Simulation summary

According to HSE06 on r2SCAN geometries, interstitial H (charge 0; as a hydroxyl; nearest metals Ga at 2.4 Å, Zn at 2.6 Å, In at 2.7 Å, Ga at 3.2 Å and Zn at 3.2 Å) in InGaZnO4 in a low-density amorphous state at 4.75 g/cm³ (remark: not checked against measurements; a learned potential made the glass; it may ionize in a larger cell) has an rms width of the whole ESR spectrum from In, Ga and H hyperfine coupling of 670.6 mT, an rms width of the whole ESR spectrum from In, Ga and H hyperfine coupling with the dominant nucleus omitted of 31.0 mT and a spin participation ratio (as a fraction of a cell of about 170 atoms) of 0.019.